First-principles data

Q: What does HSE06 ΔSCF on r²SCAN+rVV10 geometries give for an N atom (bonded to N and C, and to Hf of the surface) of intact adsorbed benzotriazole on clean monoclinic HfO2(-111) surface (coverage 0.76 per nm²) (remark: not checked against measurements; at best metastable, as a reacted form is lower; less sure, as electrons probably drifted into a level that the hole pulls down)?
A: The core-level N 1s binding-energy shift (relative to N bonded to N and C in gaseous benzotriazole) is 0.95 eV.

Task: estimate the transition-state theory on r²SCAN+rVV10 result for the reaction O-H* + Sb(NMe2)3 → O-Sb(NMe2)2* + HNMe2 (first ligand exchange) on α-cristobalite SiO2(101) with 4.9 single silanols per nm² (1.63 nm² cell) (remark: this method missed its lab check on barriers; a barrierless path may exist).
Answer: lg(k/s⁻¹), adsorbed state → TS, at 100 °C 11.2, lg(k/s⁻¹), adsorbed state → TS, at 200 °C 11.4, lg(k/s⁻¹), adsorbed state → TS, at 300 °C 11.5 and lg(k/s⁻¹), adsorbed state → TS, at 400 °C 11.5